First-principles data

r²SCAN run on RaBiAtO6 [P312] finished: heat of formation = -1.24 eV/atom
r2SCAN+rVV10 run on C10H14CuO4 [P21/c] finished: net magnetization = 0.047 T